First-principles data

## VCrMnSi (F-43m)
OFR2 results
remark: doubtful
average DOS within approximately ±0.2 eV of the Fermi level: 0.643 states/eV per atom
average v_F: 2.240 10⁵ m/s
spin polarization near the Fermi level: -96.31 %
max. atomic spin moment m_s: 1.524 Bohr magnetons

## Sr3Bi2O (Cmcm), (110) surface, 7.5 Å film
r2SCAN+D3(BJ) results
electron work function: 2.45 eV

## WMoCrC3 (P3m1), (11-20)-oriented surface, 7.1-Å-thick slab
HSEsol results
average DOS within approximately ±0.2 eV of the Fermi level: 0.306 states/eV per atom

## Ag2HgGeS2Te2 (Fmm2), (110)-oriented surface, 6.0-Å-thick slab
DFT (PBEsol) results
conduction band minimum below the vacuum level: 4.19 eV

## Ti2Ag3 (I4/mmm)
DFT (PBEsol) results
cell volume per atom: 16.6 Å3/atom

## HfNbCN (P3m1), neutral Nb vacancy (next to 3 C and 3 N), 32-atom cell
DFT (PBEsol) results
average DOS within approximately ±0.4 eV of the Fermi level: 0.325 states/eV per atom

## Hf3VTe8 (R-3m), ultrathin sheet, 2 monolayers
DFT-LDA results
calculated energy gap: 0.00 eV

## Mg2Pd4Sn3, (001)-cut slab, ~9 Å thick ({0001} of the parent hexagonal lattice), outermost Sn replaced by Pb
MVS results
calculated energy gap: 0.00 eV

## Cd2Sn2As3Sb (C2), P_{As} (site 1 of 2), 1/12 substitution
GAM results
remark: doubtful: it includes the strain energy of another functional's geometry
energy of substitution: 0.14 eV

## Y2Sc3GaN6 (C2/m), (100)-oriented surface, 6.9-Å-thick slab
DFT (PBEsol) results
conduction band minimum below the vacuum level: 2.36 eV

## Ni5Al3 (Pbam), (100)-oriented surface, 7.4-Å-thick slab
r2SCAN-L results
calculated energy gap: 0.00 eV

## manganese disilicide, (001)-cut slab, thickness ≈ 15 Å, Ge substituted for the outermost Si
DFT (PBEsol) results
calculated energy gap: 0.00 eV

## PdAuBi4 (P21/c), (010) surface, 10.2 Å film
MACE-MPA-0 (machine-learned potential) results
surface energy σ: 0.27 J/m²

## MgWPd6 (P4/mmm), neutral Mg_{W}, relative to the pure elements, supercell of 32 atoms
PET-OMAD-S (machine-learned potential) results
formation enthalpy: -1.92 eV

## Sr3CaZn2 (P4/mmm)
DFT (PBEsol) results
bulk elastic modulus: 22 GPa

## Hf2Ti2VSe10 (C2/m)
r2SCAN+D3(BJ) results
mean interlayer spacing ⟨d⟩: 6.131 angstrom

## MnAg3Se4 (I-42m)
DFT (PBEsol) results
calculated energy gap: 0.00 eV

## LaYNiCu (Amm2), neutral V_{Y}, supercell of 24 atoms
DFT (PBEsol) results
average DOS within approximately ±0.4 eV of the Fermi level: 0.824 states/eV per atom

## Ir3Zn (I4/mmm), (100) surface, 9.6 Å film
vdW-DF3-opt2 results
electron work function: 5.55 eV

## V8GaC4 (P-1), neutral v_{V} (site 2 of 4), supercell of 26 atoms
r2SCAN-L results
average DOS within approximately ±0.4 eV of the Fermi level: 0.660 states/eV per atom

## CsC (P31m), neutral C_{i}, supercell of 36 atoms
r2SCANh results
calculated maximum gap around the Fermi energy: 2.156 eV
calculated gap between the highest occupied and lowest unoccupied levels: 2.156 eV

## HfTiV3Mo2 (C2/m)
PBEsol+SOC results
average DOS within approximately ±0.4 eV of the Fermi level: 1.355 states/eV per atom

## La3Co2Ga3 (C2/m), (010)-oriented surface, 8.7-Å-thick slab
HSE06 hybrid DFT results
average DOS within approximately ±0.2 eV of the Fermi level: 0.525 states/eV per atom

## La2NiPtO6 (C2/m), Fe_{Ni}, 1/4 substitution
HSE06 hybrid DFT results
remark: not the ground state; doubtful
calculated maximum gap around the Fermi energy: 1.897 eV